Computed values

formula & symmetry & system & method & remark & result \\
\hline
hafnium zirconium oxide HfZrO$_4$ & #4 & germanium replacing zirconium (Ge$_\text{Zr}$), ordered alloy & HSE06 & - & minimum stable charge state -2 e \\
free-standing (010) slab of monoclinic (P21/c) ZrO$_2$ with 6 cation layers & - & 2 × (O → 2 F) per face per cell, cell area 27 Å² & one-shot HSE06 on r2SCAN+rVV10 orbitals and geometries & this method missed its lab check; the k-mesh can miss a band edge & ionisation potential from the bulk valence band maximum averaged over the two faces 9.77 eV \\
gas-phase dissociative electron attachment e⁻ + SeMe(NHMe) → SeMe + NHMe⁻ & - & - & PBE0-D3(BJ)//ωB97X-D3(BJ) & not checked against measurements & minimum energy thermochemically required for the reaction at 0 K 1.89 eV \\
gaseous Nb(NH2)4⁻ & - & triplet, anion of: tetraamidoniobium & ωB97X-D3(BJ) & a ground state's spin is unsure; the ion is at best metastable & Nb(center)–N(ligand) distance 2.084 Å; smallest N–Nb–N bond angle 95 degrees; ∠(N–Nb–N)_max 147 degrees \\
Si & - & substitutional oxygen impurity (O$_\text{Si}$), off-site O (O_i-vacancy-like), q = -1, spin moment 1 μ$_B$ per defect, n$_{def}$ = 1×10²⁰ cm⁻³, T = 300 K, BTE-RTA, carrier scattering not included & HSE06 (partly with r2SCAN force constants) + T-matrix and Boltzmann transport & the same calculation in r2SCAN missed its lab check on dopants that give free carriers; leaves out scattering by the defect's spin or reorientation; from a small supercell, whose images affect the defect strongly & phonon frequency at 50% cumulative lattice thermal conductivity 1.2 THz; phonon MFP Λ at κ$_{cum}$/κ$_L$ = 50% 2300 nm \\
interstitial Cl in non-crystalline In-Ga oxide of metal ratio In:Ga = 3:1 & - & at a site where it rests at charge -1 as a chloride ion, with Cl bonded to In at 2.59 Å, In at 2.61 Å, In at 2.69 Å, In at 2.95 Å, Fermi level at the conduction band minimum, against ½Cl2 & HSE06 (relaxed in HSE06) & a learned potential made the glass; not checked against measurements; one site in one model; includes a lasting rearrangement of the glass & energy of formation for charge state -1 -0.41 eV \\
the aqueous cleavage of the Si-Si bond of SiH(GeH3)(SiH3)-SiH3 (a cluster model of SiGe) by OH⁻ & - & 3 further explicit waters, etchant at 1 mol/L, associative path & LC-ωPBE-D3(BJ)/SMD//B3LYP-D4 & this method missed its lab check & activation free energy at 25 °C (largest rise from the reactants or any earlier minimum) 81.0 kJ/mol; base-10 logarithm of the per-bond Eyring rate in s⁻¹ at 25 °C and an etchant concentration of 1 mol L⁻¹ -1.4 \\
W (bcc) sigma-5 (210)[001] symmetric tilt boundary containing H & - & 0.90 nm² per solute atom & RPBE & only its sign in r2SCAN was checked against measurements & Rice-Wang change in work of separation per solute atom, solute at its most stable site on either fracture surface (negative if embrittling) -0.88 eV \\
the reaction CHCO* → CHC* + O* on Mo(111) & - & - & optB88-vdW//rev-vdW-DF2 & not checked against measurements & surface reaction energy ΔE, each adsorbate in its own cell -1.09 eV \\
an isolated pair of neutral C and Al atoms & - & lowest electronic state found, positive if the Al end is positive & scalar-relativistic r2SCAN & - & dipole moment at a separation of 0.07 Å 5.03 D; dipole moment at a separation of 0.1 Å 6.02 D; dipole moment at a separation of 0.125 Å 5.02 D; dipole moment at a separation of 0.15 Å 0.49 D; dipole moment at a separation of 0.2 Å -1.41 D; dipole moment at a separation of 0.25 Å -2.19 D \\
amorphous oxide with a metal composition of In:Ga:Zn = 1:2:1 & - & O atom (bonded to 1 In and 2 Ga; 3.60 Å from the defect) at an O vacancy holding one H (charge -1; as H on metal; the missing O was bonded to 1 In, 1 Ga and 1 Zn; nearest metals In at 2.0 Å, Zn at 2.1 Å, Ga at 2.6 Å, Ga at 3.2 Å and Zn at 3.5 Å) & r²SCAN & such values missed their lab check; a learned potential made the glass; metals trap two of the electrons, and in HSE06 such forms are almost never as stable as charge +1; includes a lasting rearrangement of the glass & ¹⁷O C_Q 5.68 MHz; η (EFG) 0.80 \\
amorphous InGaZnO$_4$ with a low mass density of 4.75 g cm⁻³ & - & Zn atom (bonded to 4 O; 3.63 Å from the defect) at an O vacancy holding one H (charge -1; as H on metal; the missing O was bonded to 2 In, 1 Ga and 1 Zn; nearest metals Zn at 2.1 Å, Ga at 2.2 Å, In at 2.6 Å, Ga at 3.2 Å and In at 3.2 Å) & LAK on r2SCAN geometries & such values missed their lab check; a learned potential made the glass; it may ionize in a larger cell; metals trap two of the electrons, and in HSE06 such forms are almost never as stable as charge +1; includes a lasting rearrangement of the glass & ⁶⁷Zn quadrupolar coupling constant C_Q 40.2 MHz \\
the gas-phase ligand exchange MoOCl3 + AlH(CH3)2 → MoH(O)Cl2 + Al(CH3)2Cl & - & - & ωB97X-D3(BJ) & - & Δ$_r$S(298 K, 1 bar) -1.2 J/(mol K); ZPE correction to ΔH$_{rxn}$ 3.6 kJ/mol \\
SiO$_2$ on the {0001} faces of 4H-SiC & - & Si atom (bonded to 4 O at 1.60 to 1.64 Å; 4.7 Å into the amorphous SiO2 from the interface at the C face (000-1) of 4H-SiC) in a stack & HSE06 & one small model of the interface & ground-state Si partial charge from intrinsic atomic orbitals 1.82 e \\
(2×2) phase of fcc-site O on Ir(111) at 1/4 ML coverage & - & surface Ir atom (bonded to 9 Ir, and to O of the adsorbate; 1.2 Å below the adsorbate-free surface's top heavy atom) beside reacted HCHO (split into CHO (on Ir and O) and H (on Ir)), adsorption density 0.98 nm⁻² & RPBE ΔSCF on r2SCAN+rVV10 geometries & other products may be lower & BE(Ir 4f7/2) relative to the Fermi edge with single-line experimental calibration 60.61 eV; Ir 4f7/2 binding energy shift relative to the substrate peak -0.20 eV \\
Cu interstitial in a-AlN & - & mean of per-cell minimum-energy sites & PBEsol on r2SCAN geometries & not checked against measurements; a learned potential made the glass; a charge between them is left out, as it didn't stay on the guest & ε(-1/+1) − E$_v$ 1.76 eV \\
the gas-phase reaction PCl2(NiPr2) → PCl2 + NiPr2 & - & - & a collision-limit estimate on r2SCAN-D4//PBE0-D3(BJ) & not checked against measurements & common logarithm of an upper bound on the high-pressure-limit rate constant in s⁻¹ at 200 °C -9.4; common logarithm of an upper bound on the high-pressure-limit rate constant in s⁻¹ at 300 °C -4.2; common logarithm of an upper bound on the high-pressure-limit rate constant in s⁻¹ at 400 °C -0.6 \\
gas-phase reaction SiI2(CH3)2 → SiI2CH2 + CH4 & - & - & r2SCAN+rVV10//PBE0-D3(BJ) & the same calculation in ωB97M-V missed its lab check on main-group barriers & enthalpy of activation at 298 K for a single step 363.6 kJ/mol \\
amorphous oxide with a metal composition of In:Ga:Zn = 2:2:1 & - & O atom (bonded to 2 In and 1 Ga; to 1 In and 2 Ga without the defect; 3.32 Å from the defect) at interstitial H (charge -1; as a hydroxyl; nearest metals Zn at 2.5 Å, In at 2.6 Å, In at 2.6 Å, Zn at 2.9 Å and Ga at 3.0 Å) & r²SCAN & not checked against measurements; a learned potential made the glass; metals trap two of the electrons, and in HSE06 such forms are almost never as stable as charge +1; includes a lasting rearrangement of the glass; without the cell's charged background, about 0.2 eV higher per unit of positive charge; with the core hole its sign may differ & initial-state O 1s core-level binding energy shift relative to the O average in the defect-free film -0.65 eV; initial-state O 1s core-level shift (CLS) from the same atom's binding energy in the pristine structure -0.99 eV \\
amorphous Si3N4 with 4.3 NH2 and 4.3 NH per nm² & - & surface Si atom (bonded to 3 N, and to O of the adsorbate; 1.4 Å below the adsorbate-free surface's top heavy atom) beside reacted MeSO3H (split into CH3O3S (on Si) and H (on N)), coverage 0.86 per nm² & r2SCAN ΔSCF on r2SCAN+rVV10 geometries & its lab check passed, but had no case like this; one small patch, and a learned potential made the glass; the surface is metastable, as it has a lower form; other products may be lower & Si 2p3/2 core-level binding energy (CLBE, from the surface's pre-adsorption vacuum level, aligned to one measured peak) 106.30 eV; Si 2p3/2 binding energy shift relative to the substrate peak 1.06 eV; ΔBE_initial(Si 2p3/2) vs. substrate peak 0.70 eV; core-hole screening contribution to the Si 2p3/2 BE shift relative to the substrate signal 0.36 eV \\
Pca2₁ Hf$_{0.5}$Zr$_{0.5}$O$_2$ with 6.25% Sc on cation sites, compensated by vacancies on 1.56% of O sites & - & (001) film, +2% biaxial strain, Hf$_{15}$Zr$_{15}$Sc$_2$O$_{63}$ SQS cell, single domain, axis 1 = long axis, axis 3 ∥ P (fluorite reference) & r²SCAN & not checked against measurements & elastic constant C$_{44}$ 79 GPa; elastic constant C$_{55}$ 59 GPa; elastic constant C$_{66}$ 93 GPa \\
BaZrO$_3$ (perovskite, 8 f.u. cell, 6 Ca in place of Ba) & - & stress-free crystal modeled by one SQS with P42mc symmetry, pseudocubic lattice constants a ≤ b ≤ c & r2SCAN+rVV10 & not checked against measurements & lattice parameter a 4.052 Å; b-axis length 4.061 Å; cell parameter along the c axis 4.061 Å; formula unit volume V$_{fu}$ 66.83 Å3 \\
methylated amorphous SiO$_2$ with 2.8 Si-CH$_3$/nm² and 1.4 OH/nm² (model of SiOCH) & - & reaction O-H* + HfI4 → O-HfI3* + HI, surface cell area 1.45 nm², p = 10 Pa & transition-state theory on HSE06-D3(BJ)//r2SCAN+rVV10 & r2SCAN+rVV10 missed its lab check on sticking probabilities; one patch of a glass that a learned potential made; the slab may have a lower form & Arrhenius parameter E$_a$ for the rate constant from the adsorbed state at 250 °C 0.47 eV; log10 of the forward rate constant from the adsorbed state (s⁻¹) at 250 °C 8.0; log10 of the backward rate constant (s⁻¹) at 250 °C 7.4; log10 of the fraction of impinging molecules that react at 250 °C 0.0 \\
SiIN(CH$_3$)$_2$_ads → SiN(CH$_3$)$_2$_ads + I_ads on silicon-terminated TaSi$_2$(10$\bar{1}$2) & - & - & harmonic transition-state theory on rev-vdW-DF2 & this method missed its lab check on barriers & base-10 logarithm of the forward reaction rate constant in s⁻¹ at 200 °C 7.9; base-10 logarithm of the forward reaction rate constant in s⁻¹ at 300 °C 8.9; base-10 logarithm of the forward reaction rate constant in s⁻¹ at 400 °C 9.5 \\
gaseous SeHBr & - & - & PBE0-D3(BJ) & - & d(Se-H), centre to ligand 1.469 Å; d(Se-Br), centre to ligand 2.310 Å; IAO partial charge of the central Se atom 0.04 e; atoms-in-molecules (AIM) charge of the central Se atom 0.28 e \\
In substituting for one Ir atom at a depth of 0.8 Å in Si-terminated IrSi(011) & - & indexed with b < a < c, In off-site after relaxation & rev-vdW-DF2 & this method missed its lab check on pure metals; reference state: a whole plane shifted sideways, so it may depend on the slab's size & impurity segregation energy, E(this site) − E(same site type 3.5 Å deep) -1.38 eV \\
SrTiO$_3$ (perovskite, 8 f.u. cell, 1 Cd in place of Sr) & - & stress-free, space group C2, pseudocubic axes a ≤ b ≤ c, single domain at 0 K and fixed strain & PBEsol & the same calculation in r2SCAN+rVV10 missed its lab check; functionals disagree on whether it's polar; the cell is polar, so this may be a frozen ferroelectric's response; omits the quantum motion that keeps real SrTiO3 non-polar & large-signal permittivity along a over ±1 MV/cm 211; change in a-axis polarization from 0 to 1 MV/cm 18.59 μC/cm²; energy stored per unit volume at 1 MV/cm in the a direction 6.10 J/cm³ \\
dissociation step AlH(N(CH$_3$)$_2$)(ad) → AlH(ad) + N(CH$_3$)$_2$(ad) on the Al-terminated RuAl(100) slab & - & - & RPBE//rev-vdW-DF2 & - & intrinsic activation energy of the surface step, from the adsorbed reactant 1.05 eV \\
hexagonal La$_2$O$_3$ & - & carbon replacing lanthanum (C$_\text{La}$), charge +3, spin 1, about C1 symmetry, nucleus: La with 7 O at 2.29 to 2.71 Å, 6.38 Å from the atom with the most spin & HSE06 & a lower, rearranged state exists; not fully relaxed & spin-up minus spin-down electron count in the atom's Voronoi cell 0.016 electrons; net s-electron spin within the atom's projector augmented-wave sphere 0.002 electrons; l = 1 component of the spin population in the atom's PAW sphere 0.013 electrons; d-projected spin magnetization within the atom's PAW sphere -0.002 electrons; f-projected spin magnetization within the atom's PAW sphere 0.004 electrons \\
intermetallic CoAl & #221 & freestanding 0.84-nm-diameter nanowire oriented along the [111] direction, 24 atoms per unit cell, composition Al$_{12}$Co$_{12}$ & PBEsol & - & g(E$_F$), electronic density of states per atom at the Fermi level 1.10 states/(eV atom) \\
reaction Al(C2H5)* + H* → Al* + C2H6* on Al-terminated θ-CuAl2(001) & - & - & harmonic transition-state theory on rev-vdW-DF2 & this method missed its lab check on barriers; a lower minimum lies just before the saddle & log10 of the forward reaction rate per site in s⁻¹ at unit coverages and 200 °C -1.7; log10 of the forward reaction rate per site in s⁻¹ at unit coverages and 300 °C 0.8; log10 of the forward reaction rate per site in s⁻¹ at unit coverages and 400 °C 2.5 \\
Pca2₁ Hf$_{0.5}$Zr$_{0.5}$O$_2$ with 3.12% Ca on cation sites, compensated by vacancies on 1.56% of O sites & - & lattice-matched to the polar phase's (111) plane under -1% biaxial strain, own minimum-energy orientation, cation disorder from a single Zr$_{16}$Hf$_{15}$CaO$_{63}$ SQS & r2SCAN+rVV10 & not checked against measurements & short lattice constant of the pseudocubic cell 5.031 Å; middle pseudocubic lattice parameter 5.068 Å; length of the longest pseudocubic cell edge 5.229 Å \\